DFT results

* AgHg2InTe4 in I-42m: r2SCAN+rVV10 mass density 6.91 g/cm³, decomposition energy ΔE_d (compound minus competing phases) 1 meV atom⁻¹, cohesive energy 2.41 eV per atom
* Ga32MgBa7O56 in C2: r²SCAN mass density 4.85 g/cm³, decomposition energy ΔE_d (compound minus competing phases) 47 meV atom⁻¹, cohesive energy 5.03 eV per atom
* Ni5Si2 in Cccm: GGA-PBEsol mass density 7.69 g/cm³, decomposition energy ΔE_d (compound minus competing phases) 54 meV atom⁻¹, DOS(E_F) 0.52 per eV per atom [measured: Ni5Si2 (hexagonal, P321): density = 7.58 g/cm³]
* La6Ge3N2 in I4/mmm: r²SCAN mass density 5.97 g/cm³, decomposition energy ΔE_d (compound minus competing phases) 38 meV atom⁻¹, cohesive energy 5.21 eV per atom, DOS(E_F) 0.20 per eV per atom
* thallous arsenate (Tl3AsO4) in P63: r²SCAN mass density 7.25 g/cm³, decomposition energy ΔE_d (compound minus competing phases) -91 meV atom⁻¹, cohesive energy 3.72 eV per atom
* alpha-diiron trioxide in R-3c: r²SCAN mass density 5.33 g/cm³, decomposition energy ΔE_d (compound minus competing phases) -80 meV atom⁻¹, cohesive energy 5.25 eV per atom [measured: density = 5.2 g/cm³ (hematite, 298 K), cohesive energy = 4.97 eV per atom]
* rock-salt ZnO in Fm-3m: r2SCAN+rVV10 mass density 7.02 g/cm³, decomposition energy ΔE_d (compound minus competing phases) 76 meV atom⁻¹, cohesive energy 3.86 eV per atom [measured: density = 6.91 g/cm³ (rock salt); ZnO (P63mc): cohesive energy = 3.78 eV per atom (heats of formation)]
* Sc2SbS in Pnma: r²SCAN mass density 4.58 g/cm³, decomposition energy ΔE_d (compound minus competing phases) -9 meV atom⁻¹, cohesive energy 5.02 eV per atom, DOS(E_F) 0.36 per eV per atom
* Al4SiO8 in C2/m: GGA-PBEsol mass density 3.52 g/cm³, decomposition energy ΔE_d (compound minus competing phases) 53 meV atom⁻¹ [measured: Al4SiO8 (2:1 mullite, Pbam): density = 3.125 g/cm³ (298 K, X-ray diffraction)]
* AuSc2Ge in P21/m: r²SCAN mass density 7.49 g/cm³, decomposition energy ΔE_d (compound minus competing phases) 40 meV atom⁻¹, cohesive energy 4.69 eV per atom, DOS(E_F) 0.68 per eV per atom
* Tl2Eu3 in P4/mbm: r2SCAN+rVV10 mass density 8.72 g/cm³, decomposition energy ΔE_d (compound minus competing phases) 35 meV atom⁻¹, cohesive energy 2.83 eV per atom, DOS(E_F) 1.00 per eV per atom
* Nd2TeS2 in P-3m1: r²SCAN mass density 5.47 g/cm³, decomposition energy ΔE_d (compound minus competing phases) -15 meV atom⁻¹